Simulation summary

| compound | space group | system | method | remark | result |
|---|---|---|---|---|---|
| cubic Al1 Ru1 | Pm-3m, No. 221 | free-standing (110) nanofilm (thickness 1.48 nm), 7 atomic layers, 300 K, current along [001] | r2SCAN | not checked against measurements; magnetic here, unlike the bulk, perhaps spuriously; functionals differ widely on its moments | Sharvin conductance per unit width with E<sub>F</sub> shifted by -0.2 eV 23.3 G₀/nm; Sharvin conductance per unit width with E<sub>F</sub> shifted by -0.1 eV 22.4 G₀/nm; Sharvin conductance per unit width with E<sub>F</sub> shifted by +0.1 eV 19.8 G₀/nm; Sharvin conductance per unit width with E<sub>F</sub> shifted by +0.2 eV 18.5 G₀/nm |
| cubic Co1 Si2 | Fm-3m, No. 225 | free-standing (100) nanofilm (thickness 0.71 nm), 5 atomic layers, both faces Si-terminated, with 7.1 N atoms/nm² adsorbed in an ordered layer on the top face, 300 K, current along [011] | PBEsol on rescaled r2SCAN geometries | not checked against measurements | conductance per unit width in the ballistic limit 5.04 G₀/nm; ballistic conductance normalised to cross-sectional area 0.551 ×10¹⁵ S/m²; ballistic conductance per unit area normalised by its bulk value 0.685; σ/σ<sub>bulk</sub> (same constant τ) 0.507; fraction of the adsorbate-free film's ballistic conductance along the same lattice direction 0.743 |
| tetragonal Al2 Cu1 | I4/mcm, No. 140 | free-standing (110) nanofilm (thickness 0.99 nm), 9 atomic layers, both faces Al-terminated and cut 1.35 Å above the next Al layer, with 4.9 F atoms/nm² adsorbed in an ordered layer on the top face, 300 K, current along [1-1-1] | r2SCAN | not checked against measurements | conductance per unit width in the ballistic limit 7.57 G₀/nm; ballistic conductance normalised to cross-sectional area 0.593 ×10¹⁵ S/m²; ballistic conductance per unit area normalised by its bulk value 0.621; σ/σ<sub>bulk</sub> (same constant τ) 0.415; fraction of the adsorbate-free film's ballistic conductance along the same lattice direction 0.634 |
| cubic Cu | Fm-3m, No. 225 | free-standing (111) nanofilm (thickness 1.86 nm), 9 atomic layers, with 9 H atoms/nm² adsorbed in an ordered layer on the top face, 300 K, current along [1-21] | RPBE on rescaled r2SCAN geometries | not checked against measurements | Sharvin conductance per unit width with E<sub>F</sub> shifted by -0.2 eV 22.0 G₀/nm; Sharvin conductance per unit width with E<sub>F</sub> shifted by -0.1 eV 21.5 G₀/nm; Sharvin conductance per unit width with E<sub>F</sub> shifted by +0.1 eV 20.0 G₀/nm; Sharvin conductance per unit width with E<sub>F</sub> shifted by +0.2 eV 20.3 G₀/nm |
| Rh | Fm-3m | free-standing 0.44 nm thick (111) film, 2 atomic layers, 300 K, current along [1-21] | RPBE on rescaled r2SCAN geometries | not checked against measurements; the relaxation wasn't fully converged | Sharvin conductance per unit width with E<sub>F</sub> shifted by -0.2 eV 11.4 G₀/nm; Sharvin conductance per unit width with E<sub>F</sub> shifted by -0.1 eV 11.4 G₀/nm; Sharvin conductance per unit width with E<sub>F</sub> shifted by +0.1 eV 10.8 G₀/nm; Sharvin conductance per unit width with E<sub>F</sub> shifted by +0.2 eV 11.2 G₀/nm |
| MoP | P-6m2 | free-standing 2.39 nm thick (0001) film, 15 atomic layers, both faces Mo-terminated, 300 K, current along [11-20] | RPBE on rescaled r2SCAN geometries | not checked against measurements | conductance per unit width in the ballistic limit 18.9 G₀/nm; ballistic conductance normalised to cross-sectional area 0.610 ×10¹⁵ S/m²; ballistic conductance per unit area normalised by its bulk value 1.01; σ/σ<sub>bulk</sub> (same constant τ) 0.683 |
| tetragonal Si2 W1 | I4/mmm, No. 139 | free-standing (110) nanofilm (thickness 0.23 nm), 1 atomic layer, 300 K, current along [1-10] | PBEsol on rescaled r2SCAN geometries | not checked against measurements | Sharvin conductance per unit width with E<sub>F</sub> shifted by -0.2 eV 4.62 G₀/nm; Sharvin conductance per unit width with E<sub>F</sub> shifted by -0.1 eV 4.96 G₀/nm; Sharvin conductance per unit width with E<sub>F</sub> shifted by +0.1 eV 5.07 G₀/nm; Sharvin conductance per unit width with E<sub>F</sub> shifted by +0.2 eV 4.87 G₀/nm |
| cubic Al1 Ni1 | Pm-3m, No. 221 | free-standing (100) nanofilm (thickness 0.72 nm), 5 atomic layers, both faces Al-terminated, with 6.1 N atoms/nm² adsorbed in an ordered layer on the top face, 300 K, current along [011] | PBEsol on rescaled r2SCAN geometries | not checked against measurements | Sharvin conductance per unit width with E<sub>F</sub> shifted by -0.2 eV 8.12 G₀/nm; Sharvin conductance per unit width with E<sub>F</sub> shifted by -0.1 eV 7.60 G₀/nm; Sharvin conductance per unit width with E<sub>F</sub> shifted by +0.1 eV 7.94 G₀/nm; Sharvin conductance per unit width with E<sub>F</sub> shifted by +0.2 eV 7.96 G₀/nm |